Simulation summary

Ti2NiAl3 in No. 194
functional: PBEsol
cell volume per atom: 14.6 A^3/atom

NbRh2Al, (110) film, about 8 Å thick, with Ga for the outermost Al
functional: optB88-vdW
work function φ: 4.77 eV

TiSn3S6Se2 in No. 166
functional: HLE17
median optical transition energy: 3.626 eV

Nb3B4 in No. 12, point defect Hf_Nb (7-fold site), 1 in 15
functional: HSE06
electronic density of states near the Fermi level (within about 0.4 eV): 0.236 states/eV per atom

TiRu2Ni3Al4, (110) film, about 8 Å thick, with Ag for the outermost Al
functional: HSE06
calculated band gap E_g: 0.00 eV

IrPt(100) in No. 129, 9.6 Å film
functional: HSE06
remark: doubtful: it includes the strain energy of another functional's geometry
surface energy σ: 2.71 J/m²

foordite SnNb2O6(001), 5.6 Å film
functional: HSE03
remark: doubtful: the cells may differ in a second way, such as a distortion that only some of them made, so their differences needn't come from the stated change
ionization potential (IP): 7.56 eV

Ca2AgCu4As3 in No. 115, neutral point defect v_As (4-fold site), 30-atom cell, from the pure elements
functional: AM05
remark: doubtful: it includes the strain energy of another functional's geometry
E_form: 2.69 eV